First-principles data

Formula, Symmetry, Case, Functional, Total net spin on platinum atoms [electrons], Total net spin on sulfur atoms [electrons], Total net spin on silicon atoms [electrons]
diamond cubic Si, Fd-3m, "Pt on Si's site next to S on Si's site, charge +1, spin 1/2, about C1 symmetry", r²SCAN on HSE06 geometries, 0.23, 0.02, 0.76